First-principles data

crystal & theory & V-I bond length in the first product (bond formed by the reaction) [Å] & BO_Mayer(V–I) of the new bond in product 1 & Hirshfeld partial charge on the V atom of the first product [e] & r(H–Cl) for the bond formed in the second product [Å] & H–Cl Mayer bond order in the second product (new bond) \\
\hline
gas-phase reaction VCl$_{4}$ + HI → VCl$_{3}$I + HCl & ωB97X-D3(BJ) & 2.46 & 1.32 & 0.28 & 1.28 & 0.99 \\